First-principles data

Crystal, Case, Method, Remark, Result
vacuum-separated ZrO₂ (100) slab containing 5 cation planes and constructed from the antipolar orthorhombic structure (space group Pbca), "pristine surface, indexed using lattice parameters 10.1, 5.3 and 5.1 Å", r²SCAN+rVV10, not checked against measurements; it may have no barrier to the lower form; only metastable, "average M–O_2c bond length at the lower-vacuum-level surface 2.05 Å; avg. O Bader charge (bound to 2 cations, lower-E_vac face) -1.27 e; average M–O_3c bond length at the lower-vacuum-level surface 2.09 Å; avg. O Bader charge (bound to 3 cations, lower-E_vac face) -1.31 e; average M–O_4c bond length at the lower-vacuum-level surface 2.26 Å; avg. O Bader charge (bound to 4 cations, lower-E_vac face) -1.37 e"
vacuum-separated HfO₂ (101) slab containing 8 cation planes and constructed from the non-centrosymmetric orthorhombic structure (space group Pca2_1), "polar axis: c, biaxial strain: +3%, adsorbates: none", r²SCAN+rVV10, not checked against measurements; it may have no barrier to the lower form; only metastable, mean d(M–O_2c) at the P⁺ surface 2.00 Å; average Bader charge of O_2c on the P+ surface -1.27 e; mean d(M–O_3c) at the P⁺ surface 2.12 Å; average Bader charge of O_3c on the P+ surface -1.32 e
a free-standing (001) film of 4 cation layers cut from monoclinic (P21/c) Hf0.5Zr0.5O2, "Hf and Zr in alternate planes, in-plane lattice relaxed, with areas as cut, bare", r²SCAN+rVV10, "not checked against measurements; the film left that phase as it relaxed, and what it became depends on the search", average metal–oxygen bond distance for surface O bonded to 2 cations 1.97 Å; average Bader charge of surface O_2c -1.24 e; average metal–oxygen bond distance for surface O bonded to 4 cations 2.22 Å; average Bader charge of surface O_4c -1.37 e